| Compound | Symmetry | System | Method | Remark | Accepting-mode phonon energy ħΩ for charge state +1, along the +1/0 configuration coordinate [meV] | E$_{rel}$ (q = 0, from the q = +1 geometry) [eV] | Mean number of phonons emitted (Huang–Rhys factor) on relaxing in charge state 0 from the charge +1 geometry | Accepting-mode phonon energy ħΩ for charge state 0, along the +1/0 configuration coordinate [meV] | FWHM at 0 K of the luminescence from electron capture by a centre of charge +1 [eV] |
|---|---|---|---|---|---|---|---|---|---|
| ZrHfO$_4$ | Pc | $\mathrm{La_{Hf}}$, spin-polarized, total moment 2 μB at charge state +1 and 1 μB at charge state 0 | HISS | the same atoms are lower as another defect; such values missed their lab check | 28 | 1.47 | 44 | 30 | 0.57 |